Simulation summary

PBEsol predicts that a barium substitutional on yttrium (site 1 of 2) in yttrium scandium aluminum nitride (Y₂Sc₂AlN₅) (space group R3m) (1 out of 6) (remark: doubtful) has a substitution energy of 3.98 eV. PBE predicts that a gallium substitutional on indium (next to 3 N and 1 P) in In₂PN (space group P3m1) (1 out of 18) has a substitution energy of 0.09 eV. rev-vdW-DF2 gives an antimony substitutional on selenium in WMoSeTe₃ (space group P3m1) (1 out of 4) (remark: doubtful) a substitution energy of 1.58 eV. r2SCAN+rVV10 predicts that a carbon substitutional on phosphorus in BP (space group R3m) (1 out of 25) (remark: doubtful) has a substitution energy of 1.19 eV. SCAN predicts that Au substituting for Pd in Co2PtPdSi2 (space group P-4m2) (1 in 4) (remark: doubtful: it includes the strain energy of another functional's geometry) has a substitution energy of 0.80 eV. PET-MAD-S 1.6 (machine-learned potential) gives Pb substituting for Hf in HfZrTiN3 (space group P3m1) (1 in 4) a substitution energy of 6.85 eV. SevenNet-0 (machine-learned potential) predicts that a gallium substitutional on silicon in calcium manganese silicide (CaMnSi) (space group P4/nmm) (1 out of 8) has a substitution energy of 0.73 eV. SevenNet-l3i5 (machine-learned potential) gives a molybdenum substitutional on iron (14-fold site) in iron aluminum carbide (Fe₆Al₂C) (space group P4/mmm) (1 out of 24) a substitution energy of 1.07 eV. PET-OMAD-S (machine-learned potential) predicts that Ga substituting for Ge (4-fold site) in Sn3Ge3N8 (space group Imm2) (1 in 6) has a substitution energy of -0.07 eV. r2SCAN predicts that an arsenic substitutional on tin in ordered Sn₀.₁Si₀.₉ (space group R3m) (1 out of 4) has a substitution energy of -0.23 eV. LAK gives a cadmium substitutional on thallium in TlIn intermetallic (space group R3̄m) (1 out of 16) (remark: doubtful: it includes the strain energy of another functional's geometry) a substitution energy of -0.06 eV. PBEsol gives a cadmium substitutional on thallium in lithium thallium telluride (Li₃TlTe₃) (space group Pm3̄m) (1 out of 4) (remark: doubtful) a substitution energy of -0.16 eV. optB88-vdW predicts that Br substituting for S (next to 2 Mo and 1 Sn) in SnMoS4 (space group Pmmn) (1 in 16) (remark: doubtful: it includes the strain energy of another functional's geometry) has a substitution energy of -0.38 eV. PBE+D3(BJ) gives In substituting for Al in layered hexagonal AlN (space group P63/mmc) (1 in 16) (remark: doubtful: it includes the strain energy of another functional's geometry) a substitution energy of 4.52 eV. PBE+D3(BJ) predicts that an arsenic substitutional on selenium in WSSe (space group P3̄m1) (1 out of 8) has a substitution energy of 1.46 eV. PBEsol predicts that a sulfur substitutional on chlorine in Cd₂PCl (space group R3m) (biaxially strained by +2.4% in the ordered crystal's own (0001) plane, 1 out of 7) has a substitution energy of 0.20 eV.